Computed values

The reaction Ta(NtBu)(NMe2)3 → C10H26N4Ta* + H* (by C-H scission; Ta(NtBu)(NMe2)3 = (tert-butylimido)tris(dimethylamido)tantalum) on bare Mo(110) (1.12 nm² cell) was studied in r2SCAN+rVV10 (remark: crowded by its periodic images), where its dTS(C–H) of the bond cleaved in the reaction equals 1.39 Å and its lower bound on the magnitude of the imaginary vibrational frequency at the transition state equals 954 cm^-1.